DFT results

Q: What does r2SCAN give for Co₃Pd₃In₂Sn₂ (Pmm2) (remark: doubtful: it includes the strain energy of another functional's geometry)?
A: The energy of formation is -0.09 eV/atom.

Task: estimate the PBEsol result for a 2D sheet of BiSbSeTe₂.
Answer: energy of formation -0.22 eV/atom

Q: What does PBE give for MgCdAsCl (P6̄m2) (remark: doubtful: it includes the strain energy of another functional's geometry)?
A: The energy of formation is -0.67 eV/atom.

Q: What does r2SCAN give for Ba2HfZrO6 (P4/mmm)?
A: The energy of formation is -3.63 eV/atom.

Task: estimate the PET-OMat-S (machine-learned potential) result for indium(III) sulfide (In₂S₃) (R3̄m) (remark: doubtful: it includes the strain energy of another functional's geometry).
Answer: energy of formation -0.52 eV/atom
In experiments on In2S3 (I41/amd), the formation enthalpy is -355.8 kJ/mol (298 K).

Q: What does PBEsol give for PbSiSb₂ (P3m1)?
A: The energy of formation is 0.32 eV/atom.

Q: What does PBE give for TiPtSe₄ (P2/m) (remark: doubtful: it includes the strain energy of another functional's geometry)?
A: The energy of formation is -0.67 eV/atom.

Task: estimate the SevenNet-l3i5 (machine-learned potential) result for Ti3SiO8 (C2).
Answer: energy of formation -2.96 eV/atom

Q: What does PBE give for CdBe₄S₄Te (R3m)?
A: The energy of formation is -0.76 eV/atom.

Q: What does PBE give for SrBaZr2O6 (I-42m)?
A: The energy of formation is -3.28 eV/atom.

Task: estimate the PBEsol result for Ru3Zr2N5 (R-3m) (remark: doubtful: it includes the strain energy of another functional's geometry).
Answer: energy of formation -0.57 eV/atom

Q: What does PBEsol give for Pd₂Ni₂SeSTe₂ (P3m1) (remark: doubtful: it includes the strain energy of another functional's geometry)?
A: The energy of formation is -0.24 eV/atom.

Task: estimate the PBEsol result for CoRhAl₂ (P4/mmm).
Answer: energy of formation -0.81 eV/atom

Q: What does r2SCAN+rVV10 give for YMn₂O₄ (R3̄m) (remark: doubtful: it includes the strain energy of another functional's geometry)?
A: The energy of formation is -2.62 eV/atom.

Task: estimate the rev-vdW-DF2 result for TiSn₄S₈Se₂ (P3m1).
Answer: energy of formation -0.64 eV/atom

Task: estimate the vdW-DF-cx result for RuNiSn₈ (I4̄c2).
Answer: energy of formation -0.08 eV/atom

Task: estimate the PBEsol result for SnSiO4 (P2).
Answer: energy of formation -2.10 eV/atom

Q: What does MACE-MPA-0+D3(BJ) (machine-learned potential) give for Sr₂TiPbO₆ (Fm3̄m)?
A: The energy of formation is -2.61 eV/atom.

Q: What does PBE give for ordered Sc₀.₅In₀.₅N (Fd3̄m)?
A: The energy of formation is -0.74 eV/atom.

Q: What does PBE give for ordered Ge₀.₇₅Si₀.₂₅ (P6₃mc)?
A: The energy of formation is 0.03 eV/atom.

Task: estimate the r2SCAN+rVV10 result for lithium chloride (LiCl) (I4/mmm) (remark: doubtful: it includes the strain energy of another functional's geometry).
Answer: energy of formation -2.04 eV/atom
When LiCl (Fm-3m) is measured, the formation enthalpy is -408.9 kJ/mol, or -2.119 eV/atom.

Task: estimate the PBEsol result for ordered Si₀.₆₂₅Ge₀.₃₇₅ (P4̄3m).
Answer: energy of formation 0.01 eV/atom

Task: estimate the PBE result for silicon dioxide (SiO₂) (C222₁) (remark: doubtful: it includes the strain energy of another functional's geometry).
Answer: energy of formation -2.68 eV/atom
Measurements on SiO2 (phase not stated) find a formation enthalpy of -910 kJ/mol (298 K).

Task: estimate the PET-OMat-S (machine-learned potential) result for In₅AlAs₆ (Cm).
Answer: energy of formation -0.26 eV/atom

Task: estimate the AM05 result for scandium tantalate (ScTaO₄) (I4̄m2).
Answer: energy of formation -3.15 eV/atom

Task: estimate the revPBE result for IrS2 (Pnnm).
Answer: energy of formation -0.26 eV/atom
Measurements on IrS2 (Pnma) find a formation enthalpy of -138 kJ/mol.

Q: What does PBEsol give for ReMnAl₂Si₂ (P4̄m2) (remark: not the ground state)?
A: The energy of formation is -0.25 eV/atom.

Q: What does PBEsol give for Zn₃GaN (Pm3̄m)?
A: The energy of formation is 0.35 eV/atom.

Q: What does LDA give for Li₂TaNbO₆ (R3̄) (remark: doubtful: it includes the strain energy of another functional's geometry)?
A: The energy of formation is -2.93 eV/atom.

Q: What does PBE give for MnFePt₆ (P4/mmm)?
A: The energy of formation is -0.28 eV/atom.

Q: What does PET-OMAD-S (machine-learned potential) give for BaHgAs (P6₃/mmc)?
A: The energy of formation is -0.70 eV/atom.

Task: estimate the LAK result for TiVSi₂ (Cmmm) (remark: doubtful: it includes the strain energy of another functional's geometry).
Answer: energy of formation -0.33 eV/atom